Within r²SCAN-D4//rev-vdW-DF2, solid Tm(C17H29)2(BH4) (C17H29 has SMILES CC(C)(C)c1cc(C(C)(C)C)[c-](C(C)(C)C)c1) (molecular crystal, space group C2/c, 2 formula units per primitive cell) (remark: the same calculation in rev-vdW-DF2 missed its lab check on differences between like compounds) is found to have an E_sub (no ZPE or thermal corrections) of 134.7 kJ mol⁻¹, an enthalpy of sublimation at 298 K, estimated as the static sublimation energy minus 2RT of 129.7 kJ mol⁻¹ and a change in D4 dispersion energy on sublimation (static, gas minus crystal) of 105.3 kJ mol⁻¹.